formula & symmetry & case & theory & theoretical E_gap [eV] \\
\hline
(010)-oriented Ga2In2La3 surface & C2/m, monoclinic & film 10.4 angstroms in thickness & optPBE-vdW & 0.00 \\
Ca2MgNi2 & Immm & (100) surface, 8.3 Å film & OFR2 & 0.00 \\
(100)-oriented Nb5HfC4 surface & C2/m, monoclinic & film 13.2 angstroms in thickness & DFT (PBEsol) & 0.00 \\
(110)-oriented CaLi2Br4 surface & C2/m, monoclinic & film 16.2 angstroms in thickness & r2SCAN meta-GGA & 5.17 \\